Calculated properties

When MoSnSSe3 (Cm) is calculated with r2SCAN+rVV10, the mean density of states in a window of roughly ±0.2 eV centred on EF is 0.337 states/eV per atom.

When the iron oxide Fe9O10 (P-1) is calculated with PBEsol (remark: not the ground state), the ΔEf is -0.96 eV/atom.

In the lab, MgTiO3 (geikielite, R-3) shows a band gap of 3.7 eV. When MgTiO3 (R32) (R32 order with 75% unlike pairs) is calculated with r2SCAN, the calculated band gap is 3.19 eV.

We ran PBEsol on the scandium cobalt boride ScCo3B2 (P6/mmm) (+2.25% shear strain between [11-20] and [0001]) and found that its mean density of states in a window of roughly ±0.2 eV centred on EF is 0.521 states/eV per atom, its strain energy is 2.537 meV/atom and its shear stress σs is 3.610 GPa.

When SrZn2Au2Al2 intermetallic (R-3m) is calculated with rev-vdW-DF2, the mean density of states in a window of roughly ±0.2 eV centred on EF is 0.432 states/eV per atom.

We ran revM06 on C4H20B4Cl2N2O6 (P-1) (at 1 GPa) and found that its calculated band gap is 7.32 eV.

We ran r2SCAN+D3(BJ) on oxygen (O) (Cmme) and found that its me* is 0.66 mₑ.

We ran AM05 on Ti3Co3Ge2Si (P-62m) (-3% uniaxial strain along [11-20]) and found that its mean density of states in a window of roughly ±0.2 eV centred on EF is 0.742 states/eV per atom and its maximum site-projected spin moment is 0.001 μ_B.

We ran GW (G0W0 from PBE) on half-Heusler YNiBi (F-43m) (-1% biaxial strain in the (001) plane) and found that its calculated smallest valence-to-conduction band gap at the same k-point is 0.928 eV.

When MgCdHg2Te4 (Pmm2) is calculated with PBEsol, the lowest zone-centre optic mode frequency (negative when imaginary) is 21.73 cm-1.

We ran r2SCAN+D3(BJ) on C6H6O4 (P21) (at 1 GPa) and found that its distance from H to its farthest first-shell neighbor is 1.093 Å and its relative volume variation is -6.142 %.

We ran HSE06+D3 on C4H6N2S2Ge (Pmmn) and found that its calculated band gap is 4.65 eV.